DFT results

Ba2PdAg3Bi4 (P-4m2), Mg substituting for Ag (4-fold site), 16.7% Mg
functional: r²SCAN
remark: doubtful
DOS near EF (about ±0.4 eV): 0.347 states/eV per atom

Rh4NiZnIn2 (P4/mmm), Au substituting for Zn, 1-in-4 replacement
functional: BEEF-vdW
DOS near EF (about ±0.4 eV): 0.737 states/eV per atom
spin polarization around the Fermi energy: -37.44 %
M_tot per cell: 8.069 Bohr magnetons
max. atomic spin moment ms: 0.911 Bohr magnetons

Sc2C (P-3m1), Hf substituting for Sc, 1-in-18 replacement
functional: r2SCAN+SOC
DOS near EF (about ±0.4 eV): 0.749 states/eV per atom

MoVS2Se2 (P-6m2), neutral vanadium vacancy defect, 24-site supercell
functional: rev-vdW-DF2
DOS near EF (about ±0.4 eV): 0.386 states/eV per atom
spin polarization around the Fermi energy: -0.35 %
M_tot per cell: 0.388 Bohr magnetons
max. atomic spin moment ms: 0.109 Bohr magnetons